With HISS, we obtain for a Ga DB backed by three As atoms near the In₀.₅Ga₀.₅As(110)/Al₂O₃ interface (1.2 Å into the In0.5Ga0.5As from interface 1, the upper (110) face of In0.5Ga0.5As against Al2O3, total charge 0, reaction: Ga• + NH3 → Ga-NH2 + H) (remark: one path at one site in one model; the dangling bond's spin starts on another atom; the released atom ends up bonded, not free; not checked against measurements) a forward barrier of 1.27 eV, a reverse barrier of 1.92 eV and a reaction energy (final less initial state) of -0.65 eV.

Calculations on an O vacancy near the interface of SiO2 on the polar faces of 4H-SiC (2.6 Å into the amorphous SiO2 from interface 2, the C face, (000-1), of 4H-SiC against SiO2, total charge 0, reaction: Si-Si + H2 → Si-H + H-Si) with r2SCAN (remark: one path at one site in one model; not checked against measurements) yield a forward barrier of 2.02 eV, a reverse barrier of 3.32 eV and a reaction energy (final less initial state) of -1.31 eV.

Calculations on a Si dangling bond (backed by one Ge, one O and one Si) near the interface of SiO2 on Si0.5Ge0.5(001) strained to Si (0.7 Å into the Si0.5Ge0.5 from interface 2, total charge 0, reaction: Si-H + H2O → Si-OH + H2) with RPBE (remark: one path at one site in one model; an end point may not be fully relaxed; not checked against measurements) yield a forward barrier of 1.55 eV, a reverse barrier of 1.37 eV and a reaction energy (final less initial state) of 0.19 eV.

Calculations on a silicon dangling bond back-bonded to three silicon atoms near the interface of SiO₂ with Si(001) (0.7 Å into the Si from interface 2, total charge 0, reaction: Si-F + H2O → Si-OH + HF) with r2SCAN+rVV10 (remark: one path at one site in one model; not checked against measurements) yield a forward barrier of 1.13 eV, a reverse barrier of 0.88 eV and a reaction energy (final less initial state) of 0.25 eV.